Calculated properties

With r2SCAN+rVV10, we obtain for Ru(EtCp)2 adsorbed on fluorinated α-Al2O3(0001), with 15.3 bridging F per nm² (coverage 0.73 per nm², intact) a nearest nonbonded approach of adsorbate H to surface F of 2.37 Å.